First-principles data

| compound | space group | method | result |
|---|---|---|---|
| RbClF4 | C2/c | r²SCAN | theoretical minimum direct band gap 4.14 eV |
| LiCoCrO4 | C2/c | HSE | theoretical minimum direct band gap 2.00 eV |
| ordered Mg0.5Zn0.5SnAs2 | I-4 | HSE | theoretical minimum direct band gap 0.98 eV; theoretical fundamental gap including spin–orbit effects 0.87 eV; theoretical Eg^dir (with SOC) 0.87 eV |
| BeGa2Te4 | I-4 | HSE | theoretical minimum direct band gap 1.89 eV; theoretical fundamental gap including spin–orbit effects 1.28 eV; theoretical Eg^dir (with SOC) 1.57 eV |